Calculated properties

## ScTeSe4 (C2/m), (31-1) surface
r2SCAN+rVV10 results
WF: 5.56 eV

## Sr3AgSn3 (C2/m), (20-1) surface
r2SCAN results
WF: 2.65 eV

## CrNi6Ga (P4/mmm)
r2SCAN results
elongation of the Wulff shape: 1
flatness of the minimum-surface-energy crystal shape: 1.05
Wulff-averaged surface energy: 2.17 J m-2
5 nm particle formation energy: 0.060 eV/atom
particle sphericity from the Wulff construction: 0.93
{001} Wulff area fraction: 10 %

## PtZn7Ge8As12P4 (P1)
r2SCAN results
net magnetic moment μ: 0.00 μB per atom

## Hf6FeAl2(11-20) surface (P-62m)
RPBE results
RPBE adsorption energy of CO: -2.858 eV

## RbIrS2 (R-3m)
G0W0 with spin-orbit coupling results
calculated band gap: 2.18 eV

## NaNbN2 (R-3m)
r2SCANh results
net magnetic moment μ: 0.00 μB per atom

## Pd7B3 (P63mc), (10-11) surface
RPBE results
surface energy σ: 1.20 J m-2